First-principles data

When O2(ads) → 2 O(ads) on Ru(0001) with 5.9 preadsorbed O atoms per nm² (in-plane cell area 1.02 nm²) is calculated with rev-vdW-DF2 (remark: not checked against measurements), the surface reaction energy ΔE, each adsorbate in its own cell is -2.81 eV.
We ran r2SCAN+rVV10//rev-vdW-DF2 on CHOH(ads) → COH(ads) + H(ads) on hexagonal MoSi2(10-11) (Si termination) (remark: not checked against measurements) and found that its surface reaction energy ΔE, each adsorbate in its own cell is 0.13 eV.
We ran rev-vdW-DF2 on *CH3CC → *CH2CC + *H over Mo(321) (remark: not checked against measurements) and found that its surface reaction energy ΔE, each adsorbate in its own cell is -0.21 eV.
When the reaction CH2CH(O)CHC* → CHCH(O)CHC* + H* on Ir(111) is calculated with optB88-vdW//rev-vdW-DF2 (remark: not checked against measurements), the surface reaction energy ΔE, each adsorbate in its own cell is 0.45 eV.
We ran ωB97M-V//r2SCAN+rVV10 on the reaction O-Mo(NMe2)3* → O-MoH(NMe2)2* + MeN=CH2 (β-hydride elimination; following O-H* + Mo(NMe2)4 → O-Mo(NMe2)3* + HNMe2; the grafted Mo is bonded to one O of the surface) on α-cristobalite SiO2(101) with 4.9 single silanols per nm² (1.63 nm² cell) (remark: not checked against measurements; a structure isn't fully relaxed) and found that its reaction energy to the separated products is 2.06 eV and its ΔE_des of the gaseous product is 1.04 eV.
We ran r2SCAN+rVV10//rev-vdW-DF2 on SiH3OCH(CH2N(CH3)2)(CH3)* → dmap* + SiH3* on Cu(111) (dmap: 1-dimethylamino-2-propoxide) (remark: not checked against measurements) and found that its surface reaction energy ΔE, each adsorbate in its own cell is -0.66 eV.
When the etch step (*Si)SiCl3 + Cl(g) → *Si• + SiCl4(g) (Cl• breaking the last Si-Si back bond; once the site has reacted with 2 HCl) on Si(111):H with one H per top Si (surface area of 1.15 nm² per cell) is calculated with RPBE//r2SCAN+rVV10 (remark: not checked against measurements; the path was followed in a higher electronic state; without the halogen atom's spin-orbit coupling), the reaction energy before product desorption, relative to the separated reactants is -3.23 eV.
When the reaction Mo((CH3)3CN)2(N(CH3)2)2(NH3)* → Mo((CH3)3CN)2(N(CH3)2)2* + NH3* on Mo/N-terminated β-Mo2N(001) is calculated with optB88-vdW//rev-vdW-DF2 (remark: this method puts whole depositions too far uphill; the program warned about an electronic state), the surface reaction energy ΔE, each adsorbate in its own cell is -0.92 eV.
We ran RPBE//rev-vdW-DF2 on the reaction C2H6* → 2 CH3* on Co/Si-terminated CoSi(100) (remark: not checked against measurements) and found that its surface reaction energy ΔE, each adsorbate in its own cell is 0.22 eV.
When the decomposition of *HCOOH to *HCO and *OH on CO-modified Rh(111) (CO coverage 9.9 nm⁻²) (in-plane cell area 1.01 nm²) is calculated with r2SCAN+rVV10//rev-vdW-DF2 (remark: not checked against measurements; the slab's lower magnetic state isn't used), the surface reaction energy ΔE, each adsorbate in its own cell is 0.59 eV.
When the reaction PH3 → PH2* + H* on amorphous Al2O3 with 7.2 OH per nm² (1.11 nm² cell) is calculated with ωB97M-V//r2SCAN+rVV10 (remark: not checked against measurements; one patch of a glass that a learned potential made; the slab has a lower form), the energy change from isolated reactants to adsorbed products, surface annealed is 1.24 eV.
When the reaction CH2NH2* → CHNH2* + H* on Sc/Si-terminated ScSi(010) (axes c < a < b) is calculated with r2SCAN+rVV10//rev-vdW-DF2 (remark: not checked against measurements), the surface reaction energy ΔE, each adsorbate in its own cell is 0.77 eV.
When the reaction HfI4 → HfI3* + I* at a full inhibitor layer of bis(dimethylamino)dimethylsilane (bound by SiMe2(NMe2)2 → SiC4H12N* + C2H6N*; 1.3 per nm²) on clean W(110) (A = 1.48 nm² per cell) is calculated with r2SCAN+rVV10 (remark: not checked against measurements; the inhibitors move aside, over an unknown barrier), the adsorbed-product state energy with respect to the isolated reactants is -1.60 eV.
We ran r2SCAN+rVV10//rev-vdW-DF2 on AlHCl2(ads) → AlCl2(ads) + H(ads) on Al-terminated θ-phase CuAl2(001) (remark: this method puts whole depositions too far uphill) and found that its surface reaction energy ΔE, each adsorbate in its own cell is 0.30 eV.
We ran PBE0-D3(BJ) on r2SCAN+rVV10 geometries on the reaction Al-N + H2O → Al-OH + H-N of one molecule with one Al-N bond in a-AlN (at one 1.86 Å bond picked for a low product, with the attacked Al bonded to 4 N, and the leaving N to 4 Al at angles of 94°, 101° and 139° to the bond) (remark: the same calculation in r2SCAN+rVV10 missed its lab check on reaction energies; a learned potential made the glass; other bonds change too; the search is unsure in glasses with a metal; the molecule falls apart with no barrier; the attacked bond doesn't fully break) and found that its ΔrE relative to the infinitely separated molecule and glass, negative if exoergic is -2.43 eV.
We ran rev-vdW-DF2 on the reaction Al(CH3CH(CH2)CH3)* + H* → Al* + CH3CH(CH3)CH3* on Al-terminated RuAl(100) (remark: this method puts whole depositions too far uphill) and found that its surface reaction energy ΔE, each adsorbate in its own cell is -0.37 eV.
We ran optB88-vdW//rev-vdW-DF2 on the dissociation of adsorbed CH3NH into adsorbed CH3N and H on the Ni/Si-terminated NiSi(111) surface (remark: not checked against measurements) and found that its surface reaction energy ΔE, each adsorbate in its own cell is -0.32 eV.